Simulation summary

We ran RPBE//r2SCAN+rVV10 on the reaction La* + 3 Cl* + 2 N2H4(g) → La vacancy + LaCl3(N2H4)2(g) at a top La atom (originally bonded to 8 Cl) on LaCl$_3$ (10$\bar{1}$0) surface (1.96 nm² surface cell) (remark: not checked against measurements) and found that its overall energy of reaction per atom etched is 0.56 eV. We ran r2SCAN+rVV10 on the reaction Zn* + 2 F* + 2 CF3COOH(g) → Zn vacancy + Zn(CF3COO)2(g) + 2 HF(g) at a top Zn atom (originally bonded to 5 F) on ZnF$_2$ (110) surface (1.65 nm² surface cell) (remark: this method missed its lab check on which materials etch) and found that its overall energy of reaction per atom etched is 3.55 eV. When the reaction Sn* + 4 F* + 4 C2H6(g) → Sn vacancy + Sn(C2H5)4(g) + 4 HF(g) at a top Sn atom (originally bonded to 6 F) on SnF4(001) (1.65 nm² cell) is calculated with rev-vdW-DF2//r2SCAN+rVV10 (remark: r2SCAN+rVV10 missed its lab check on which materials etch), the overall energy of reaction per atom etched is 6.41 eV. We ran r2SCAN+rVV10 on the etch reaction ScF3(s) + Hacnac(g) → ScF2(acnac)(g) + HF(g) (acnac = 4-iminopent-2-en-2-olate) of solid ScF$_3$ [Pm-3m] and found that its overall energy of reaction per atom etched is 3.16 eV. When the etch reaction YF3(s) + 3 HI(g) → YI3(g) + 3 HF(g) of solid YF$_3$ [Pnma] is calculated with rev-vdW-DF2//r2SCAN+rVV10 (remark: only r2SCAN+rVV10 has a lab check's verdict), the overall energy of reaction per atom etched is 4.66 eV. When the reaction Zr* + 4 F* + 2 SiH4(g) → Zr vacancy + ZrH2F2(g) + 2 SiH3F(g) at a top Zr atom (originally bonded to 6 F) on amorphous ZrF$_4$ (a-ZrF$_4$) (1.39 nm² surface cell) is calculated with rev-vdW-DF2//r2SCAN+rVV10 (remark: r2SCAN+rVV10 missed its lab check on which materials etch; one site of one small amorphous model), the overall energy of reaction per atom etched is 4.74 eV. We ran r2SCAN+rVV10 on the reaction Ti* + 4 F* + 3 SiI4(g) → Ti vacancy + TiFI3(g) + 3 SiFI3(g) at a top Ti atom (originally bonded to 4 O and 2 F) on anatase TiO$_2$(101) fluorinated to 10.3 F per nm² (1.16 nm² surface cell) (remark: this method missed its lab check on which materials etch) and found that its overall energy of reaction per atom etched is 2.79 eV. When the reaction Ni* + 2 Cl* + C2H6(g) → NiCl(C2H5)(g) + HCl(g) at the added Ni atom (originally bonded to 4 Cl) on NiCl$_2$(10$\bar{1}$4) + 1 NiCl$_2$ unit (1.44 nm² surface cell) is calculated with ωB97M-V//r2SCAN+rVV10 (remark: r2SCAN+rVV10 missed its lab check on which materials etch; another spin state is close in energy), the overall energy of reaction per atom etched is 3.36 eV. We ran RPBE//r2SCAN+rVV10 on the reaction Ca* + 2 F* + 2 HNMe2(g) → Ca vacancy + Ca(NMe2)2(g) + 2 HF(g) at a top Ca atom (originally bonded to 7 F) on CaF$_2$ (111) surface (1.52 nm² surface cell) (remark: r2SCAN+rVV10 missed its lab check on which materials etch) and found that its overall energy of reaction per atom etched is 8.11 eV. We ran RPBE//r2SCAN+rVV10 on the reaction Si* + 4 Htfac(g) → Si vacancy holding 4 H + Si(tfac)4(g) (tfac = trifluoroacetylacetonate) at a top Si atom (originally bonded to 4 O) on a-SiO$_2$ with free OH at 1.4 per nm² (1.45 nm² surface cell) (remark: r2SCAN+rVV10 missed its lab check on which materials etch; a state may be metastable; another Si also takes a fifth neighbour, which the equation doesn't show; one patch of a glass that a learned potential made; the site is in a strained three-membered ring; the surface is metastable, as it has a lower form) and found that its overall energy of reaction per atom etched is 0.99 eV. When the etch reaction GaF3(s) + 2 NH3(g) → GaF(NH2)2(g) + 2 HF(g) of solid GaF$_3$ [R-3c] is calculated with HSE06-D3(BJ)//r2SCAN+rVV10 (remark: only r2SCAN+rVV10 has a lab check's verdict), the overall energy of reaction per atom etched is 3.16 eV. We ran r2SCAN+rVV10 on the reaction Zr* + 4 F* + DME(g) → Zr vacancy + ZrF4(DME)(g) (DME = 1,2-dimethoxyethane) at a top Zr atom (originally bonded to 6 F; already out on the surface, 6.4 Å from its lattice site) on fluorinated monoclinic ZrO2(-111), with 18.0 F per nm² (in a rebuilt form of the surface, 1.33 nm² cell) (remark: not checked against measurements; the surface has many rebuilt forms, and lower ones may exist; the surface is metastable, as it has a lower form) and found that its overall energy of reaction per atom etched is 1.10 eV. We ran rev-vdW-DF2//r2SCAN+rVV10 on the reaction Sn* + 4 F* + HNMe2(g) → Sn vacancy + SnF3(NMe2)(g) + HF(g) at a top Sn atom (originally bonded to 5 O and 1 F) on rutile SnO$_2$(110) fluorinated to a coverage of 9.3 F atoms/nm² (1.29 nm² surface cell) (remark: r2SCAN+rVV10 missed its lab check on which materials etch; sensitive to the slab's thickness) and found that its overall energy of reaction per atom etched is 4.94 eV. When the etch reaction CdF2(s) + CO(g) → CdF2(CO)(g) of solid CdF$_2$ [Fm-3m] is calculated with rev-vdW-DF2//r2SCAN+rVV10 (remark: only r2SCAN+rVV10 has a lab check's verdict), the overall energy of reaction per atom etched is 2.36 eV. We ran rev-vdW-DF2//r2SCAN+rVV10 on the reaction Sr* + 2 F* + 2 Zn(C2H5)2(g) → Sr vacancy + Sr(C2H5)2(g) + 2 ZnF(C2H5)(g) at a top Sr atom (originally bonded to 7 F) on SrF$_2$ (111) surface (1.29 nm² surface cell) (remark: r2SCAN+rVV10 missed its lab check on which materials etch) and found that its overall energy of reaction per atom etched is 9.36 eV. We ran rev-vdW-DF2//r2SCAN+rVV10 on the etch reaction ZnCl2(s) + PEt3(g) → ZnCl2(PEt3)(g) of solid ZnCl$_2$ [Pna21] (remark: only r2SCAN+rVV10 has a lab check's verdict) and found that its overall energy of reaction per atom etched is 0.21 eV. We ran r2SCAN+rVV10 on the reaction Hf* + 4 F* + 3 SiI4(g) → Hf vacancy + HfFI3(g) + 3 SiFI3(g) at a top Hf atom (originally bonded to 6 F) on amorphous HfOF2 (1.39 nm² cell) (remark: this method missed its lab check on which materials etch; one site of one small amorphous model) and found that its overall energy of reaction per atom etched is 2.21 eV. We ran ωB97M-V//r2SCAN+rVV10 on the reaction Al* + 3 F* + 3 C2H6(g) → Al vacancy + Al(C2H5)3(g) + 3 HF(g) at a top Al atom (originally bonded to 6 F) on α-AlF3(01-12) at its sixfold site (1.92 nm² cell) (remark: r2SCAN+rVV10 missed its lab check on which materials etch) and found that its overall energy of reaction per atom etched is 11.60 eV. When the reaction Ba* + 2 F* + 2 HCOOH(g) → Ba vacancy + Ba(HCOO)2(g) + 2 HF(g) at a top Ba atom (originally bonded to 7 F) on BaF$_2$ (111) surface (1.48 nm² surface cell) is calculated with r2SCAN+rVV10 (remark: this method missed its lab check on which materials etch), the overall energy of reaction per atom etched is 5.59 eV. When the reaction Al* + 3 F* + NMe3(g) → Al vacancy + AlF3(NMe3)(g) at a top Al atom (originally bonded to 3 F and 3 O) on fluorinated α-Al2O3(0001), with 10.2 F per nm² (in a rebuilt form of the surface, 1.37 nm² cell) is calculated with HSE06-D3(BJ)//r2SCAN+rVV10 (remark: not checked against measurements; the surface has many rebuilt forms, and lower ones may exist), the overall energy of reaction per atom etched is 2.56 eV. We ran HSE06-D3(BJ)//r2SCAN+rVV10 on the reaction Cu* + Cl* + 2 CO(g) → Cu vacancy + CuCl(CO)2(g) at a top Cu atom (originally bonded to 3 Cl) on CuCl(110) (1.60 nm² cell) (remark: not checked against measurements; the whole slab distorted, so it may not be the real surface) and found that its overall energy of reaction per atom etched is 0.77 eV. When the reaction Hf* + 4 F* + 4 Hacac(g) → Hf vacancy + Hf(acac)4(g) + 4 HF(g) at a top Hf atom (originally bonded to 6 F) on HfF$_4$ ($\bar{1}$11) surface (1.78 nm² surface cell) is calculated with RPBE//r2SCAN+rVV10 (remark: r2SCAN+rVV10 missed its lab check on which materials etch), the overall energy of reaction per atom etched is 3.05 eV. When the reaction Ga* + 3 HCl(g) + 2 N2H4(g) → Ga vacancy holding 3 H + GaCl3(N2H4)2(g) at a top Ga atom (originally bonded to 3 O) on clean (010)-oriented β-Ga$_2$O$_3$ slab (1.37 nm² surface cell) is calculated with rev-vdW-DF2//r2SCAN+rVV10 (remark: not checked against measurements; the surface is metastable, as it has a lower form), the overall energy of reaction per atom etched is -5.94 eV. When the reaction In* + 3 F* + Hacnac(g) → In vacancy + InF2(acnac)(g) + HF(g) (acnac = 4-iminopent-2-en-2-olate) at a top In atom (originally bonded to 6 F) on InF$_3$ (01$\bar{1}$2) surface (1.17 nm² surface cell) is calculated with ωB97M-V//r2SCAN+rVV10 (remark: r2SCAN+rVV10 missed its lab check on which materials etch), the overall energy of reaction per atom etched is 3.89 eV.